First-principles data

| formula | symmetry | case | theory | result |
|---|---|---|---|---|
| Y2FePt3Si4 | P-4m2 | - | SevenNet-l3i5 (machine-learned potential) | bulk modulus K 154 GPa |
| ScGaAlN3 | P3m1 | +1.8% shear strain between [0001] and [11-20] | GGA-PBEsol | static εr 39.1 |